Calculated properties

With r²SCAN+rVV10, we obtain for OsInOCl₄ (C2/m, no. 12) an average In-site bond length (8 nearest neighbors) of 3.001 angstrom.